r2SCAN run on CaRu₂As₂ (I4/mmm, tetragonal), (001) surface (remark: on (001), C nearest to Ca, O to As and Ca) finished: CO₂ dissociated-state energy with the fragments next to each other (r2SCAN meta-GGA) = 0.52 eV
r2SCAN run on kagome iron monostannide, (0001) surface (remark: on the Fe3Sn side of (0001), next to Fe) finished: CO₂ dissociated-state energy with the fragments next to each other (r2SCAN meta-GGA) = -1.10 eV
r2SCAN run on TlPb₄Se₅ (I4/mmm, tetragonal), (001) surface (remark: on the TlSe side of (001), C nearest to Tl, O to Se) finished: CO₂ dissociated-state energy with the fragments next to each other (r2SCAN meta-GGA) = 3.15 eV